Computed values

Ti4NbN5 in C2/m, C substituting for N (next to 2 Nb and 4 Ti), 1 in 15 by PBEsol → mean density of states in a window of roughly ±0.4 eV centred on E_F 0.409 states/eV per atom
Si3GeSn2 in P3m1, neutral Ge-on-Si antisite (next to 3 Si and 1 Sn), 24-atom cell by vdW-DF-cx (remark: doubtful) → mean density of states in a window of roughly ±0.4 eV centred on E_F 0.215 states/eV per atom
NbWSSe3 in Pmm2, neutral W-on-S antisite (WS), 24 atoms per supercell by GFN1-xTB (tight binding) (remark: doubtful: the cells may differ in a second way, such as a distortion that only some of them made, so their differences needn't come from the stated change) → mean density of states in a window of roughly ±0.4 eV centred on E_F 0.510 states/eV per atom
AgCu5Sn2 in Amm2 by r2SCAN → mean density of states in a window of roughly ±0.4 eV centred on E_F 0.246 states/eV per atom
SnSi3C2Ge2 in Pmm2, under +3% of biaxial strain in the (001) plane (on the ordered crystal's own axes) by optB88-vdW → mean density of states in a window of roughly ±0.4 eV centred on E_F 0.235 states/eV per atom
ZrMoS3Te in P3m1, I on the S site (IS) (site 3 of 6), 16.7% I-doped by LDA (remark: doubtful) → mean density of states in a window of roughly ±0.4 eV centred on E_F 0.408 states/eV per atom
SnMoSe2S2 in Pm by r2SCAN+rVV10 → mean density of states in a window of roughly ±0.4 eV centred on E_F 0.248 states/eV per atom
C14 Mg2Y in P63/mmc by rSCAN → mean density of states in a window of roughly ±0.4 eV centred on E_F 0.959 states/eV per atom
WGeSi in I4mm, vanadium on the W site, 20% V-doped by LAK → mean density of states in a window of roughly ±0.4 eV centred on E_F 0.225 states/eV per atom
Hf2TiSe4Te2 in P3m1 by PBEsol (remark: doubtful) → mean density of states in a window of roughly ±0.4 eV centred on E_F 0.244 states/eV per atom
ZrPtSi2 in Pmma by PBE → mean density of states in a window of roughly ±0.4 eV centred on E_F 0.518 states/eV per atom
V2H in I41/amd, N substituting for H, 25% N by LAK → mean density of states in a window of roughly ±0.4 eV centred on E_F 0.467 states/eV per atom
PtNiAl3 in Cm, with -0.5% equibiaxial strain applied parallel to (11-20) by PBEsol → mean density of states in a window of roughly ±0.4 eV centred on E_F 0.237 states/eV per atom
HfZrNbN3 in I4mm by r2SCAN → mean density of states in a window of roughly ±0.4 eV centred on E_F 0.320 states/eV per atom
TaCd3 in P4/mmm, under +0.5% of biaxial strain in the (001) plane by LAK → mean density of states in a window of roughly ±0.4 eV centred on E_F 0.401 states/eV per atom
Ir2Pd in I4/mmm, neutral vacant Ir site (VIr), 27 atoms per supercell by rev-vdW-DF2 → mean density of states in a window of roughly ±0.4 eV centred on E_F 1.215 states/eV per atom